First-principles data

When monoclinic Cr₃Te₄ is calculated with DFT (PBEsol), the first-shell ⟨d⟩ at the Cr site is 2.713 Å.

We ran DFT (PBEsol) on monoclinic Cr₃Fe₂Co₂ [Cm] and found that its first-shell ⟨d⟩ at the Cr site is 2.535 Å.